RhPd2Pt2 (space group R-3m) by r²SCAN → local magnetic moment on Rh 1.18 μ_B, local magnetic moment on Pd 0.34 μ_B, local magnetic moment on Pt 0.43 μ_B
La8CoGa2 (space group C2/m) by r²SCAN → local magnetic moment on Co 1.41 μ_B
Cr5Te6 (space group P-31c, No. 163) by r²SCAN → local magnetic moment on Te -0.19 μ_B
MgNiCrO(PO4)2 (space group Pnma) by r²SCAN+U → local magnetic moment on Ni 1.71 μ_B, local magnetic moment on Cr -1.64 μ_B
Ag3PdF6 (space group P2_1/c, No. 14) by r²SCAN → local magnetic moment on Pd 0.63 μ_B
K2FeF6 (space group C2/m) by r²SCAN+U → local magnetic moment on Fe 3.29 μ_B
Cu3Se2 (space group R32, No. 155) by r²SCAN → local magnetic moment on Cu 0.10 μ_B, local magnetic moment on Se 0.09 μ_B
GdNpRu2 (space group P4/mmm, No. 123) by r²SCAN → local magnetic moment on Gd 7.20 μ_B, local magnetic moment on Np 3.10 μ_B, local magnetic moment on Ru -0.61 μ_B
Rb2AgNp3S8 (space group P1, No. 1) by r²SCAN+rVV10 → local magnetic moment on Ag -0.06 μ_B
CsRbRuF6 (space group P312, No. 149) by r²SCAN → local magnetic moment on Ru 1.19 μ_B
TlCoCrF6 (space group Cm, No. 8) by r²SCAN+U → local magnetic moment on Co 2.64 μ_B
LiIn2NpCl6 (space group C2/m, No. 12) by r²SCAN+rVV10 → local magnetic moment on Np 3.66 μ_B
Fe2Co3 (space group I4/mmm) by r²SCAN → local magnetic moment on Fe 3.03 μ_B
Li2MoBr6 (space group R-3, No. 148) by r²SCAN+U+rVV10 → local magnetic moment on Mo 1.65 μ_B
SrNpBr6 (space group R-3, No. 148) by r²SCAN+rVV10 → local magnetic moment on Np 2.97 μ_B
LaCo2Ni3 (space group Cmmm, No. 65) by r²SCAN → local magnetic moment on La -0.16 μ_B, local magnetic moment on Co 1.87 μ_B
CeNp3O8 (space group Cmmm, No. 65) by r²SCAN → local magnetic moment on Ce 0.18 μ_B
shandite-type Rh3Sn2S2 by r²SCAN → local magnetic moment on Rh 0.15 μ_B
KYb(NH2)4 (space group C2/c, No. 15) by r²SCAN → local magnetic moment on Yb 0.89 μ_B
LaYBi (space group I4/mmm, No. 139) by r²SCAN+rVV10 → local magnetic moment on La 0.15 μ_B, local magnetic moment on Y 0.12 μ_B
MnNiPtAl (space group I-4m2, No. 119) by r²SCAN → local magnetic moment on Mn 3.80 μ_B, local magnetic moment on Ni 0.63 μ_B, local magnetic moment on Pt 0.25 μ_B, local magnetic moment on Al -0.04 μ_B
CoIr4 (space group R-3m, No. 166) by r²SCAN → local magnetic moment on Co 1.99 μ_B
TaNb2VTe8 (space group R3m) by r²SCAN+rVV10 → local magnetic moment on Ta 0.45 μ_B, local magnetic moment on V 1.33 μ_B
Cs2KPa2O7 (space group I4/mmm, No. 139) by r²SCAN → local magnetic moment on Pa 0.04 μ_B
Sr4NiCoFe2O12 (space group Cm, No. 8) by r²SCAN+U → local magnetic moment on Ni 1.22 μ_B, local magnetic moment on Co 2.39 μ_B
CsCaFe2Cl8 (space group C2/m, No. 12) by r²SCAN+U+rVV10 → local magnetic moment on Fe 3.72 μ_B
GdYCr2O8 (space group I-4m2) by r²SCAN+U → local magnetic moment on Gd 6.88 μ_B
ScMgZrZn (space group P4mm) by r²SCAN → local magnetic moment on Zr 0.27 μ_B
Hf6CrRu5 (space group Immm, No. 71) by r²SCAN → local magnetic moment on Cr 2.24 μ_B
BaLa8Ir5 (space group C2/m, No. 12) by r²SCAN → local magnetic moment on Ba 0.09 μ_B
VMnRuAl (space group F-43m, No. 216) by r²SCAN → local magnetic moment on V -1.07 μ_B, local magnetic moment on Mn 2.11 μ_B, local magnetic moment on Ru 0.16 μ_B
VMnNiPt (space group Pmmm, No. 47) by r²SCAN → local magnetic moment on V -1.84 μ_B, local magnetic moment on Mn 3.44 μ_B, local magnetic moment on Ni 0.40 μ_B, local magnetic moment on Pt 0.12 μ_B